At the r2SCAN+rVV10 level, the Al(111)/wz-Al0.67Sc0.33N(0001)/Al(111) heterostructure under short-circuit conditions (8 cation planes thick, ordered alloy with zigzag chains of the rarer cation, fcc Al strained to fit the film, abrupt single-domain model, with 1/3 O added for each outermost cation at its top interface, polarized toward the top interface, at the interface that the polarization points toward) (remark: not checked against measurements; an electrode reconstructed) shows an areal density of Sc(film)–Al(electrode) contacts of 10.9 per nm², a shortest contact distance between film Sc and electrode Al atoms of 3.19 Å and a mean contact distance d(Sc_film–Al_electrode) of 3.22 Å.